Computed values

tetragonal TaV2N3 (No. 123) was studied in MS1, where its density of states within about 0.2 eV of the Fermi level equals 0.706 states/eV per atom.
Within AM05+SOC, YNi2 (Fd-3m) (on the lattice of CmNi2) is found to have a density of states within about 0.2 eV of the Fermi level of 0.509 states/eV per atom and a largest spin moment on one atom of 0.000 μB.